Simulation summary

We ran PBE+D3(BJ) on PbMnI₄ (R3̄m) (under biaxial strain of +0.5% in the (0001) plane) and found that its magnetization M is 0.83 μB/atom.

We ran LDA on FeTaS₄ (P6̄m2) and found that its magnetization M is 0.22 μB/atom.